[DFT (r2SCAN)] AlHf2Zn3 (Pmm2): mean Bader charge (Hf) = 1.26 e, mean Bader charge (Zn) = -0.93 e, mean Bader charge (Al) = 0.28 e
[DFT (r2SCAN)] FeNi14Zn (Amm2): mean Bader charge (Fe) = 0.45 e, mean Bader charge (Ni) = -0.05 e, mean Bader charge (Zn) = 0.23 e
[DFT (r2SCAN)] Y4AsPSe2 (P2/m): mean Bader charge (Y) = 1.78 e, mean Bader charge (As) = -1.97 e, mean Bader charge (P) = -2.08 e, mean Bader charge (Se) = -1.53 e
[DFT (r2SCAN)] K2MoO3S (C2/m): mean Bader charge (K) = 0.86 e, mean Bader charge (Mo) = 2.45 e, mean Bader charge (O) = -1.05 e, mean Bader charge (S) = -1.03 e
[DFT (r2SCAN)] Cs3H8Hg2Na (P-3m1): mean Bader charge (Cs) = 0.80 e, mean Bader charge (Na) = 0.84 e, mean Bader charge (Hg) = 0.12 e, mean Bader charge (H) = -0.43 e
[DFT (r2SCAN)] P3W2 (C2/m): mean Bader charge (W) = 0.98 e, mean Bader charge (P) = -0.65 e
[r²SCAN+rVV10] Na3PbIn3I8 (R-3m): mean Bader charge (Na) = 0.86 e, mean Bader charge (Pb) = 1.01 e, mean Bader charge (In) = 0.64 e, mean Bader charge (I) = -0.69 e
[r²SCAN+U] Mn2O7Zn3 (Cmc2_1): mean Bader charge (Zn) = 1.37 e, mean Bader charge (Mn) = 2.02 e, mean Bader charge (O) = -1.16 e
[r²SCAN+U+rVV10] BaCl6Cu2Tl (C2/c): mean Bader charge (Tl) = 0.77 e, mean Bader charge (Ba) = 1.62 e, mean Bader charge (Cu) = 0.81 e, mean Bader charge (Cl) = -0.67 e
[DFT (r2SCAN)] MgNa2PaS4 (P2/m): mean Bader charge (Na) = 0.86 e, mean Bader charge (Mg) = 1.71 e, mean Bader charge (Pa) = 2.19 e, mean Bader charge (S) = -1.41 e
[DFT (r2SCAN)] Ca4N2Sn3Sr3 (Cmmm): mean Bader charge (Sr) = 1.30 e, mean Bader charge (Ca) = 1.37 e, mean Bader charge (Sn) = -1.75 e, mean Bader charge (N) = -2.06 e
[DFT (r2SCAN)] Ag2Au7Zn2 (P-1): mean Bader charge (Ag) = 0.15 e, mean Bader charge (Au) = -0.22 e, mean Bader charge (Zn) = 0.63 e
[r²SCAN+U] Cr2IrMnO8 (Cmmm): mean Bader charge (Mn) = 2.05 e, mean Bader charge (Cr) = 2.03 e, mean Bader charge (Ir) = 2.06 e, mean Bader charge (O) = -1.02 e
[r²SCAN+U] CoCuO4Pd (Imma): mean Bader charge (Cu) = 0.88 e, mean Bader charge (Co) = 1.50 e, mean Bader charge (Pd) = 1.41 e, mean Bader charge (O) = -0.95 e
[DFT (r2SCAN)] Fe4LaSn6 (I-42m): mean Bader charge (La) = 1.41 e, mean Bader charge (Fe) = -0.02 e, mean Bader charge (Sn) = -0.22 e
[DFT (r2SCAN)] CoNi9Zr2 (P4/mmm): mean Bader charge (Zr) = 1.57 e, mean Bader charge (Co) = 0.26 e, mean Bader charge (Ni) = -0.38 e
[DFT (r2SCAN)] Ca3In8 (C2/m): mean Bader charge (Ca) = 1.34 e, mean Bader charge (In) = -0.50 e
[r²SCAN+rVV10] C36H20F4N10O8 (P-1): mean Bader charge (C) = 0.28 e, mean Bader charge (H) = 0.14 e, mean Bader charge (O) = -0.48 e, mean Bader charge (N) = -0.66 e, mean Bader charge (F) = -0.67 e
[DFT (r2SCAN)] Au2PtIn (P4/mmm): mean Bader charge (Au) = -0.27 e, mean Bader charge (Pt) = -0.47 e, mean Bader charge (In) = 1.01 e
[DFT (r2SCAN)] GaIr2Y6 (Immm): mean Bader charge (Y) = 1.22 e, mean Bader charge (Ir) = -2.56 e, mean Bader charge (Ga) = -2.22 e
[DFT (r2SCAN)] BSn3Ti5 (P6_3/mcm): mean Bader charge (Ti) = 1.19 e, mean Bader charge (Sn) = -1.41 e, mean Bader charge (B) = -1.70 e
[r²SCAN+rVV10] Br4HgSr (I4_1/a): mean Bader charge (Sr) = 1.61 e, mean Bader charge (Hg) = 0.77 e, mean Bader charge (Br) = -0.59 e
[DFT (r2SCAN)] Pd6SnSb (P4/mmm): mean Bader charge (Pd) = -0.25 e, mean Bader charge (Sn) = 0.86 e, mean Bader charge (Sb) = 0.63 e
[DFT (r2SCAN)] Fe (P63/mmc): mean Bader charge (Fe) = 0.00 e
[DFT (r2SCAN)] CsNbO8P2 (C2/m): mean Bader charge (Cs) = 0.93 e, mean Bader charge (Nb) = 3.02 e, mean Bader charge (P) = 3.89 e, mean Bader charge (O) = -1.47 e
[DFT (r2SCAN)] Al3Nb12Pt (Pmmm): mean Bader charge (Nb) = 0.23 e, mean Bader charge (Pt) = -2.07 e, mean Bader charge (Al) = -0.23 e
[DFT (r2SCAN)] Co2ZrIn (Fm-3m): mean Bader charge (Co) = -0.68 e, mean Bader charge (Zr) = 1.42 e, mean Bader charge (In) = -0.05 e
[DFT (r2SCAN)] NbV4Ir5 (P4/mmm): mean Bader charge (Nb) = 1.14 e, mean Bader charge (V) = 1.23 e, mean Bader charge (Ir) = -1.21 e
[DFT (r2SCAN)] F7IrLi3 (Cm): mean Bader charge (Li) = 0.92 e, mean Bader charge (Ir) = 2.19 e, mean Bader charge (F) = -0.71 e
[DFT (r2SCAN)] CuPdZn6 (C2/m): mean Bader charge (Pd) = -0.63 e, mean Bader charge (Cu) = -0.14 e, mean Bader charge (Zn) = 0.13 e
[r²SCAN+U] CoCrO6Te (P-31c): mean Bader charge (Co) = 1.53 e, mean Bader charge (Cr) = 2.04 e, mean Bader charge (Te) = 3.41 e, mean Bader charge (O) = -1.16 e
[r²SCAN+rVV10] As2Ba6PTe (P2_1/c): mean Bader charge (Ba) = 1.22 e, mean Bader charge (As) = -1.94 e, mean Bader charge (P) = -1.93 e, mean Bader charge (Te) = -1.50 e